Computed values

1. Hf4S in P2/c: anisotropic Eliashberg theory in r2SCAN superconducting temperature by anisotropic Eliashberg theory in r2SCAN 1.0 K
2. AlSi2C4P in I-42m: r²SCAN electronic permittivity by r2SCAN 6.77
3. NaCaMgSbSe in P3m1: r²SCAN volume 27.0 Å³ per atom
4. RbPrSiSe4 in P21: HSE06 (remark: 4f levels left out) calculated least direct gap 3.06 eV